Simulation summary

When a nearest-neighbor $\mathrm{V_{N}}$–$\mathrm{Al_{Si}}$ pair in beta-trisilicon tetranitride (charge +1, spin 1/2, on the N site with 3 Si at a mean 1.73 Å, about Cs symmetry, nucleus: N with 3 Si at 1.69 to 1.76 Å, 1.69 Å from the atom with the most spin) is calculated with PBEsol on HSE06 geometries (remark: this charge is never the stable one), the isotropic hyperfine parameter A$_{iso}$ of ¹⁴N is 15.7 MHz, the axial part b of the ¹⁴N hyperfine interaction (A∥ = a$_{iso}$ + 2b) is 3.04 MHz, the e²Qq/h (¹⁴N) is -1.87 MHz and the spin-up minus spin-down electron count in the atom's Voronoi cell is 0.063 electrons.